{"formula": "Ga2InAg3Se6", "sg": "I-4", "case": "chlorine on the selenium site (ClSe)", "xc": "a hydrogen-like model (on r²SCAN+rVV10's band mass)", "remark": "a hydrogen-like estimate", "donor transition level below the conduction band minimum [eV]": 0.01, "trap depth of the deepest defect level, relative to the nearest band edge [eV]": 0.01}
{"formula": "monoclinic lanthanum orthotantalate", "case": "germanium on the tantalum site (GeTa)", "xc": "r²SCAN, against HSE06's band edges", "donor transition level below the conduction band minimum [eV]": 3.81, "energy of the defect's acceptor level (E_VBM = 0) [eV]": 1.22, "trap depth of the deepest defect level, relative to the nearest band edge [eV]": 1.22}
{"formula": "KSi2P3", "sg": "C2/c", "case": "manganese on the silicon site (MnSi)", "xc": "r²SCAN, against HSE06's band edges", "donor transition level below the conduction band minimum [eV]": 1.31, "energy of the defect's acceptor level (E_VBM = 0) [eV]": 1.20, "trap depth of the deepest defect level, relative to the nearest band edge [eV]": 0.48}
{"formula": "Mg3HgTe4", "sg": "P-43m", "case": "interstitial Al", "xc": "r²SCAN+rVV10, against HSE06's band edges", "donor transition level below the conduction band minimum [eV]": 0.31, "energy of the defect's acceptor level (E_VBM = 0) [eV]": 1.77}
{"formula": "Cd2MgTe3", "sg": "Cc", "case": "mercury at an interstitial site (Hg_i)", "xc": "r²SCAN+rVV10, against HSE06's band edges", "donor transition level below the conduction band minimum [eV]": 1.43, "trap depth of the deepest defect level, relative to the nearest band edge [eV]": 0.72}
{"formula": "SnSCNF", "sg": "Pnma", "case": "sodium at an interstitial site (Na_i)", "xc": "r²SCAN+rVV10, against HSE06's band edges", "donor transition level below the conduction band minimum [eV]": 0.14, "trap depth of the deepest defect level, relative to the nearest band edge [eV]": 0.14}
{"formula": "Zr2TiO6", "sg": "P42/mnm", "case": "Pb on Zr's site", "xc": "r²SCAN, against HSE06's band edges", "donor transition level below the conduction band minimum [eV]": 3.87, "energy of the defect's acceptor level (E_VBM = 0) [eV]": 2.49, "trap depth of the deepest defect level, relative to the nearest band edge [eV]": 1.71}
{"formula": "ZnMoO4", "sg": "P-1", "case": "interstitial Li", "xc": "r²SCAN, against HSE06's band edges", "donor transition level below the conduction band minimum [eV]": 1.26, "trap depth of the deepest defect level, relative to the nearest band edge [eV]": 1.26}
{"formula": "Bi3Te2S", "sg": "P-3m1", "case": "bromine at an interstitial site (Br_i)", "xc": "a hydrogen-like model (on r²SCAN+rVV10's band mass)", "remark": "a hydrogen-like estimate", "donor transition level below the conduction band minimum [eV]": 0.00, "trap depth of the deepest defect level, relative to the nearest band edge [eV]": 0.00}
{"formula": "Al2GaP3", "sg": "Cc", "case": "palladium on the aluminum site (PdAl)", "xc": "r²SCAN, against HSE06's band edges", "donor transition level below the conduction band minimum [eV]": 1.53, "energy of the defect's acceptor level (E_VBM = 0) [eV]": 1.13, "trap depth of the deepest defect level, relative to the nearest band edge [eV]": 1.13}
{"formula": "Al3LaCaO7", "sg": "P21", "case": "chlorine at an interstitial site (Cl_i)", "xc": "r²SCAN, against HSE06's band edges", "donor transition level below the conduction band minimum [eV]": 3.94, "trap depth of the deepest defect level, relative to the nearest band edge [eV]": 2.06, "energy of the defect's acceptor level (E_VBM = 0) [eV]": 2.06}
{"formula": "TbAs3Te6", "sg": "P21/m", "case": "hydrogen at an interstitial site (H_i)", "xc": "r²SCAN+rVV10, against HSE06's band edges", "remark": "4f levels left out", "donor transition level below the conduction band minimum [eV]": 0.34, "energy of the defect's acceptor level (E_VBM = 0) [eV]": 0.12, "trap depth of the deepest defect level, relative to the nearest band edge [eV]": 0.12}
{"formula": "Sn3In4O12", "sg": "P-1", "case": "zinc at an interstitial site (Zn_i)", "xc": "a hydrogen-like model (on r²SCAN's band mass)", "remark": "a hydrogen-like estimate", "donor transition level below the conduction band minimum [eV]": 0.01, "trap depth of the deepest defect level, relative to the nearest band edge [eV]": 0.04}
{"formula": "ZrBa4O6", "sg": "R-3c", "case": "oxygen vacancy defect (VO)", "xc": "r²SCAN, against HSE06's band edges", "donor transition level below the conduction band minimum [eV]": 0.76, "trap depth of the deepest defect level, relative to the nearest band edge [eV]": 1.81}
{"formula": "ZrSn2O6", "sg": "P-31m", "case": "interstitial Cu", "xc": "r²SCAN, against HSE06's band edges", "donor transition level below the conduction band minimum [eV]": 0.92, "trap depth of the deepest defect level, relative to the nearest band edge [eV]": 1.84, "energy of the defect's acceptor level (E_VBM = 0) [eV]": 4.09}
{"formula": "lead sulphide", "sg": "Cmcm", "case": "carbon at an interstitial site (C_i)", "xc": "r²SCAN+rVV10, against HSE06's band edges", "donor transition level below the conduction band minimum [eV]": 0.64, "energy of the defect's acceptor level (E_VBM = 0) [eV]": 0.97, "trap depth of the deepest defect level, relative to the nearest band edge [eV]": 0.64}